{"formula": "MgHf4In5", "sg": "P4/mmm", "xc": "r2SCAN", "absorption cross section per unit volume of a small sphere in water from 400 to 700 nm [μm²/μm³]": 12, "absorption cross section per unit volume of a small sphere in water from 700 to 1350 nm [μm²/μm³]": 5.8}
{"formula": "tetragonal Sn₂PdNiBa", "sg": "I4̄m2", "xc": "r2SCAN", "absorption cross section per unit volume of a small sphere in water from 400 to 700 nm [μm²/μm³]": 24, "absorption cross section per unit volume of a small sphere in water from 700 to 1350 nm [μm²/μm³]": 10}
{"formula": "orthorhombic Ga₄CuPtSr₂", "sg": "Amm2", "xc": "r2SCAN", "absorption cross section per unit volume of a small sphere in water from 400 to 700 nm [μm²/μm³]": 23, "absorption cross section per unit volume of a small sphere in water from 700 to 1350 nm [μm²/μm³]": 5.7}
{"formula": "orthorhombic AlAg₃La₂", "sg": "Fmmm", "xc": "r2SCAN", "absorption cross section per unit volume of a small sphere in water from 400 to 700 nm [μm²/μm³]": 30, "absorption cross section per unit volume of a small sphere in water from 700 to 1350 nm [μm²/μm³]": 5.4}
{"formula": "tetragonal RuCoLaGe₂", "sg": "I4̄m2", "xc": "r2SCAN", "absorption cross section per unit volume of a small sphere in water from 400 to 700 nm [μm²/μm³]": 16, "absorption cross section per unit volume of a small sphere in water from 700 to 1350 nm [μm²/μm³]": 7.2}
{"formula": "tetragonal In₁₁NiLa₃", "sg": "P4/mmm", "xc": "r2SCAN", "absorption cross section per unit volume of a small sphere in water from 400 to 700 nm [μm²/μm³]": 15, "absorption cross section per unit volume of a small sphere in water from 700 to 1350 nm [μm²/μm³]": 3.7}
{"formula": "Y2Pd6Si", "sg": "Fm-3m", "xc": "r2SCAN", "absorption cross section per unit volume of a small sphere in water from 400 to 700 nm [μm²/μm³]": 17, "absorption cross section per unit volume of a small sphere in water from 700 to 1350 nm [μm²/μm³]": 7.8}
{"formula": "tetragonal Ga₂CrV₅", "sg": "I4/mmm", "xc": "r2SCAN", "absorption cross section per unit volume of a small sphere in water from 400 to 700 nm [μm²/μm³]": 9.0, "absorption cross section per unit volume of a small sphere in water from 700 to 1350 nm [μm²/μm³]": 3.1}
{"formula": "monoclinic Ni₂MgCa₃", "sg": "C2/m", "xc": "r²SCAN+rVV10", "absorption cross section per unit volume of a small sphere in water from 400 to 700 nm [μm²/μm³]": 33, "absorption cross section per unit volume of a small sphere in water from 700 to 1350 nm [μm²/μm³]": 8.3}
{"formula": "orthorhombic Zr₆O₂N", "sg": "Pnnm", "xc": "r2SCAN", "absorption cross section per unit volume of a small sphere in water from 400 to 700 nm [μm²/μm³]": 14, "absorption cross section per unit volume of a small sphere in water from 700 to 1350 nm [μm²/μm³]": 4.9}
{"formula": "orthorhombic InCuTe₂", "sg": "Pmn2₁", "xc": "r²SCAN+rVV10", "absorption cross section per unit volume of a small sphere in water from 400 to 700 nm [μm²/μm³]": 10, "absorption cross section per unit volume of a small sphere in water from 700 to 1350 nm [μm²/μm³]": 3.9}
{"formula": "L21 InAu₂Dy", "xc": "r2SCAN", "absorption cross section per unit volume of a small sphere in water from 400 to 700 nm [μm²/μm³]": 29, "absorption cross section per unit volume of a small sphere in water from 700 to 1350 nm [μm²/μm³]": 2.9}
{"formula": "La6Pt13Al4", "sg": "Im-3m", "xc": "r2SCAN", "absorption cross section per unit volume of a small sphere in water from 400 to 700 nm [μm²/μm³]": 17, "absorption cross section per unit volume of a small sphere in water from 700 to 1350 nm [μm²/μm³]": 4.1}
{"formula": "Sr3Au6Ge2Si", "sg": "P-3m1", "xc": "r2SCAN", "absorption cross section per unit volume of a small sphere in water from 400 to 700 nm [μm²/μm³]": 16, "absorption cross section per unit volume of a small sphere in water from 700 to 1350 nm [μm²/μm³]": 6.4}
{"formula": "monoclinic CuRh₂La₂", "sg": "C2/c", "xc": "r2SCAN", "absorption cross section per unit volume of a small sphere in water from 400 to 700 nm [μm²/μm³]": 13, "absorption cross section per unit volume of a small sphere in water from 700 to 1350 nm [μm²/μm³]": 4.7}
{"formula": "orthorhombic Cu₃IrSr", "sg": "Cmcm", "xc": "r2SCAN", "absorption cross section per unit volume of a small sphere in water from 400 to 700 nm [μm²/μm³]": 18, "absorption cross section per unit volume of a small sphere in water from 700 to 1350 nm [μm²/μm³]": 5.9}